At the DFT-LDA level, WMoTe₄ (space group Pmm2) (remark: doubtful: it includes the strain energy of another functional's geometry) shows an energy of mixing from MoTe2 and WTe2 in the P-6m2 structure of -1.221 meV/atom.